At the rev-vdW-DF2//r2SCAN+rVV10 level, the reaction Cl* + H* → HCl(g) (recombinative desorption) at neighbouring atoms of two dimers in one row (Si-Cl and Si-H) on otherwise clean 2×1-reconstructed Si(001) with the first atom's dimer partner replaced by one Ga atom (A = 2.36 nm² per surface cell) (remark: not checked against measurements) shows a reaction energy (to the separated products) of 2.61 eV, a reaction energy (to the adsorbed products, before desorption) of 2.19 eV and a desorption energy of the gaseous product of 0.42 eV.
According to HSE06-D3(BJ)//r2SCAN+rVV10 with a CCSD(T) cluster correction, the etch step (*Si)SiH2F + HF(g) + H2O(g) → *SiH + H2O(g) + SiH2F2(g) (HF breaking the last Si-Si back bond, with H2O as the proton's relay) on Si(111), with one H on each top Si atom (1.15 nm² cell) (remark: not checked against measurements) has a co-adsorption energy of both molecules before reaction (negative if bound) of -0.69 eV, a reaction energy (from the separated reactants to the separated products) of -1.29 eV, a reaction energy (from the separated reactants to the adsorbed products, before desorption) of -1.69 eV and a desorption energy of both gaseous products of 0.41 eV.
According to r2SCAN+rVV10 on rescaled rev-vdW-DF2 geometries, one Ti atom filling a single Mo vacancy 2.4 Å beneath the Si-terminated (110) facet of Mo3Si (remark: the same calculation in rev-vdW-DF2 missed its lab check on pure metals) has a substitution energy (Ti taken from solid Ti, Mo returned to solid Mo) of -0.69 eV and a segregation energy (from the like site 4.1 Å deep, negative if this site is favored) of 0.18 eV.
At the transition-state theory on r2SCAN+rVV10 level, the reaction N-H* + Ru(tmm)(CO)3 → N-Ru(CO)3(tmm·H)* (Ru(tmm)(CO)3 = tricarbonyl(trimethylenemethane)ruthenium) at a full inhibitor layer of benzotriazole (bound by benzotriazole + NH2* → C6H4N3* + NH3; 3.4 per nm²), less one molecule per cell, on amorphous Si3N4 with 4.3 NH2 and 4.3 NH per 100 Å² of surface (1.16 nm² slab cell, gas phase at 10 Pa) (remark: not checked against measurements; from a constrained structure, not a true saddle; its edge-sharing tetrahedra may be unusually reactive; one patch of a glass that a learned potential made; the product can fall back, so it assumes a further step that takes 1 s; the slab has a lower form; the true top may be higher; with estimated vibrations) shows a log10 of the net rate per site in s⁻¹, ignoring competing reactions (150 °C) of -19.5, a log10 of the net rate per site in s⁻¹, ignoring competing reactions (250 °C) of -18.3 and a log10 of the net rate per site in s⁻¹, ignoring competing reactions (350 °C) of -17.6.
According to PW6B95-D3(BJ)//ωB97X-D3(BJ), the gas-phase ligand exchange IrCp(CO)2 + AlH3 → IrH(CO)2 + AlH2Cp (remark: not checked against measurements) has a reaction enthalpy at 298 K of 104.5 kJ/mol.
According to HSE, Ni interstitial inside the layer of free-standing monolayer 2H-WSe2 (remark: the same atoms are lower as another defect; a hybrid suits the metal reservoir poorly; not checked against measurements) has a formation energy when neutral (from fcc Ni) of 2.43 eV.
At the ωB97M(2)//PBE0-D3(BJ) level, the gas-phase reaction [Mg(nPr)2]2 → 2 Mg(nPr)2 (remark: not checked against measurements) shows a dissociation enthalpy at 298 K of 110.5 kJ/mol.
According to HSE, the C–H complex (C(O)–H(i)) in monoclinic HfO2 [P21/c] (4-fold Hf-coordinated O site, mean distance 2.20 Å, total magnetic moment 1 μB for q = 0 and 0 μB for q = -1, metastable configuration for q = 0) (remark: one charge is never the lowest (negative U); the host also self-traps holes; such energies were too low in their lab check) has a vertical emission energy if radiative (hole capture at charge -1) of 1.56 eV and a vertical photoionization energy (hole release from charge 0) of 3.66 eV.